Calculated properties

Task: estimate the DFT-r2SCAN result for the complex formed by oxygen-site nitrogen and hafnium-site tantalum in ordered Hf0.5Zr0.5O2 [Pc] (polar orthorhombic phase, Hf and Zr in alternate (001) planes, charge +2, at a 3-fold site of O, C1 symmetry).
Answer: N-O bond distance at the defect site 1.544 angstrom and net μ_spin 0 μB

Task: estimate the PBEsol at r2SCAN's lattice result for the complex formed by hafnium-site lanthanum and oxygen-site nitrogen in ferroelectric orthorhombic HfO2 (charge +1, at a 3-fold site of O, C1 symmetry).
Answer: N-O bond distance at the defect site 1.388 angstrom